Computed values

Formula	Space group	Case	Method	Calculated band gap [eV]
SrCa2Au3	P4/mmm	(110) surface, 5.1 Å film	HISS	0.00
Zr8N2O(010) surface	C2/m	11.5-Å-thick slab	HSE12s	0.00
Mg3Ga	-	(111) film, thickness ≈ 12 Å, Sn substituted for the outermost Ga	DFT (PBEsol)	0.00
HfRuCoAl	Imm2	-	HSE06 hybrid DFT	0.57
Mg4In2N	I41/amd	-	DFT (PBEsol)	0.00
FrLuSe2	R-3m	(11-20) surface, 8.2 Å film	HSE06 hybrid DFT	2.72
MnAl3	-	(100) film, thickness ≈ 9 Å, In substituted for the outermost Al	DFT (PBEsol)	0.00
ordered Y3RhAl0.5In2.5Ge2	Amm2	-	r2SCAN meta-GGA	0.00